Simulation summary

[transition-state theory on HSE06-D3(BJ)//r²SCAN+rVV10] amorphous HfO2 with 6.7 OH per nm², reaction O-H* + SiH3Cl → O-SiH3* + HCl, 1.19 nm² cell, gas at 10 Pa (remark: r2SCAN+rVV10 missed its lab check on sticking probabilities; a lower path may exist; one patch of a glass that a learned potential made; other bonds change too): Arrhenius activation energy of the surface reaction starting from the adsorbed state at 250 °C = 1.04 eV, base-10 logarithm of the unimolecular rate constant from the adsorbed state in s⁻¹ at 250 °C = 3.2, log10 of the back-reaction rate constant in s⁻¹ at 250 °C = 4.0, log10 of the fraction of impinging molecules that react at 250 °C = -7.0